DFT results

Compound, Space group, Case, Theory, Remark, Substitution energy [eV]
WSiC₂, "R3m, rhombohedral", "Cr on the W site (Cr_W), 1 in 7", PET-OMat-S (machine-learned potential), -, -0.18
ZrTaB₄, "P6/mmm, hexagonal", "Hf on the Zr site (Hf_Zr), 1 in 4", DFT-PBEsol, -, 0.02
W₄SeTe₇, "P3m1, trigonal", "Fe on the W site (Fe_W) (site 2 of 4), 1 in 12", optB88-vdW, doubtful: it includes the strain energy of another functional's geometry, 1.49
YScN₂, "P4/mmm, tetragonal", "C on the N site (C_N) (next to 4 Sc and 2 Y), 1 in 16", DFT-PBEsol, -, 3.86
LuBiAl₂O₆, "R3, rhombohedral", "Sc on the Bi site (Sc_Bi), 1 in 4", DFT (r2SCAN), -, -6.08
InGa2N3, Cm, "Pb substituting for In (site 1 of 2), 1 in 4", PBE+D3(BJ), doubtful: it includes the strain energy of another functional's geometry, 2.31
Sn₃N₄, "P31c, trigonal", "C on the N site (C_N) (site 4 of 4), 1 in 16", DFT-PBEsol, -, 2.98
B₃C₆PN₂, "P1, triclinic", "S on the N site (S_N) (site 2 of 2), 1 in 8", DFT-PBEsol, -, 4.28